When Cs5Sr2BiSb2 [I4mm, #107] is calculated with DFT-PBE, the cell parameter a is 6.012 Å, the c lattice constant is 28.09 Å, the theoretical density is 4.228 g/cm3, the average distance from each atom to its closest neighbor is 3.777 Å and the closest atom–atom distance is 3.417 Å.
When a two-dimensional structure of Bi3Sb5S6Se6 is calculated with rVV10, the computed VBM–CBM gap is 0.70 eV.
When Al at the Ge position (next to 3 Ge and 1 Si) in SnGeSi [P3m1, #156] (substitution level 1/12) is calculated with DFT (r2SCAN), the cell parameter a is 4.167 Å, the c lattice constant is 20.53 Å, the average bond length at the dopant site (4 nearest neighbors) is 2.501 Å and the ΔV/V (per-atom volumes) is -0.087 %.
We ran MACE-MPA-0 (machine-learned potential) on potassium bismuthate [R-3, #148] and found that its mean atomic volume is 18.1 Å^3/atom.
We ran DFT-PBEsol on MnVC2 [P-6m2, #187] and found that its density of states within about 0.2 eV of the Fermi energy is 0.335 states/eV per atom.
We ran DFT-PBEsol on hcp metallic lead (10-10) (17.9 Å thick film) and found that its electron work function is 3.79 eV. In experiments on Pb (Fm-3m), the work function is 4.15 eV (photoelectric).
When LiAg2 [P2/m] is calculated with DFT (r2SCAN), the mean atomic volume is 16.4 Å^3/atom.
We ran RPBE on ordered Sn0.5Ge0.5 (0001) [R-3m, #166] (slab thickness 14.1 Å, H-passivated) and found that its IP is 4.38 eV.